DFT results

According to LDA, LaY5C3Se3 in Cm has a DOS within ~0.4 eV of EF of 0.216 states/eV per atom.

At the PET-OMat-S (machine-learned potential) level, a neutral Mo vacancy (site 3 of 3) in TiMo3C2N2 in P3m1 (32-atom cell, from the pure elements) shows an energy of formation of 3.24 eV.

According to r2SCAN, the cobalt phosphoselenide(001) surface in P2_13 (slab thickness = 11.0 Å) has a VBM depth below vacuum of 5.19 eV.

According to r2SCAN, the (100) surface of TlAlPo2 in I4/mcm (8.6 Å film) has an EA of 4.51 eV.